Simulation summary

gaseous CHCl2I, name: dichloroiodomethane
functional: ωB97M-V without VV10//ωB97X-D3(BJ)
remark: not checked against measurements
mean static electronic polarizability: 11.4 Å³

gaseous SbCl2(OEt), name: dichloro(ethoxo)antimony
functional: ωB97M-V without VV10//ωB97X-D3(BJ)
remark: not checked against measurements
mean static electronic polarizability: 14.5 Å³

gaseous W(vinyl)Cl5, name: pentachloro(vinyl)tungsten
functional: ωB97M-V without VV10//ωB97X-D3(BJ)
remark: not checked against measurements
mean static electronic polarizability: 23.0 Å³

gaseous ZnEt(OMe), name: ethyl(methoxo)zinc
functional: ωB97M-V without VV10//ωB97X-D3(BJ)
remark: not checked against measurements
mean static electronic polarizability: 10.2 Å³

gaseous SiH2I, name: iodosilyl radical
functional: ωB97M-V without VV10//ωB97X-D3(BJ)
remark: not checked against measurements
mean static electronic polarizability: 10.0 Å³

gaseous In(C5Me5)Me2, name: dimethyl(pentamethylcyclopentadienyl)indium
functional: ωB97M-V without VV10//ωB97X-D3(BJ)
remark: not checked against measurements
mean static electronic polarizability: 27.1 Å³

gaseous Hf(OMe)4(CO), name: carbonyltetramethoxohafnium
functional: ωB97M-V without VV10//ωB97X-D3(BJ)
remark: not checked against measurements
mean static electronic polarizability: 18.6 Å³

gaseous RhI(CO)2, name: dicarbonyliodorhodium
functional: ωB97M-V without VV10//ωB97X-D3(BJ)
remark: not checked against measurements
mean static electronic polarizability: 15.5 Å³

gaseous WH, name: tungsten monohydride
functional: ωB97M-V without VV10//ωB97X-D3(BJ)
remark: not checked against measurements
mean static electronic polarizability: 9.40 Å³

gaseous TeOCl, name: chlorooxotellurium
functional: ωB97M-V without VV10//ωB97X-D3(BJ)
remark: not checked against measurements
mean static electronic polarizability: 8.32 Å³

gaseous GeBr, name: bromogermylidyne radical
functional: ωB97M-V without VV10//ωB97X-D3(BJ)
remark: not checked against measurements
mean static electronic polarizability: 8.77 Å³

gaseous SnI4, name: tin tetraiodide
functional: ωB97M-V without VV10//ωB97X-D3(BJ)
remark: not checked against measurements
mean static electronic polarizability: 27.3 Å³

gaseous WMe, name: methyltungsten
functional: ωB97M-V without VV10//ωB97X-D3(BJ)
remark: not checked against measurements
mean static electronic polarizability: 11.3 Å³

gaseous Cu(hfac)(vtms), name: (hexafluoroacetylacetonato)(vinyltrimethylsilane)copper
functional: ωB97M-V without VV10//ωB97X-D3(BJ)
remark: not checked against measurements
mean static electronic polarizability: 27.1 Å³

gaseous ZrClBr3, name: tribromochlorozirconium
functional: ωB97M-V without VV10//ωB97X-D3(BJ)
remark: not checked against measurements
mean static electronic polarizability: 17.8 Å³

gaseous GaF2(OH), name: difluoro(hydroxo)gallium
functional: ωB97M-V without VV10//ωB97X-D3(BJ)
remark: not checked against measurements
mean static electronic polarizability: 4.37 Å³

gaseous Bi(SiH3)3, name: tris(silyl)bismuth
functional: ωB97M-V without VV10//ωB97X-D3(BJ)
remark: not checked against measurements
mean static electronic polarizability: 21.2 Å³

gaseous Fe(allyl), name: (allyl)iron
functional: ωB97M-V without VV10//ωB97X-D3(BJ)
remark: not checked against measurements; a ground state's spin is unsure
mean static electronic polarizability: 12.6 Å³

gaseous BEt, name: ethylboron
functional: ωB97M-V without VV10//ωB97X-D3(BJ)
remark: not checked against measurements
mean static electronic polarizability: 7.09 Å³

gaseous HfH(vinyl)3, name: hydridotrivinylhafnium
functional: ωB97M-V without VV10//ωB97X-D3(BJ)
remark: not checked against measurements
mean static electronic polarizability: 17.2 Å³

gaseous Zr(iPr)Cl3, name: trichloro(isopropyl)zirconium
functional: ωB97M-V without VV10//ωB97X-D3(BJ)
remark: not checked against measurements
mean static electronic polarizability: 18.1 Å³

gaseous PdCpF, name: (cyclopentadienyl)fluoropalladium
functional: ωB97M-V without VV10//ωB97X-D3(BJ)
remark: not checked against measurements; a ground state's spin is unsure
mean static electronic polarizability: 12.6 Å³

gaseous Zn(OEt)2, name: diethoxozinc
functional: ωB97M-V without VV10//ωB97X-D3(BJ)
remark: not checked against measurements
mean static electronic polarizability: 12.2 Å³

gaseous TaF5(thf), name: pentafluoro(tetrahydrofuran)tantalum
functional: ωB97M-V without VV10//ωB97X-D3(BJ)
remark: not checked against measurements
mean static electronic polarizability: 13.4 Å³